* In5As3S2O (space group Pmm2): BLYP (remark: doubtful: it includes the strain energy of another functional's geometry) alloy formation enthalpy from the Pmm2 parent compounds In₅As₃S₃ and In₅As₃O₃ -13.44 meV per atom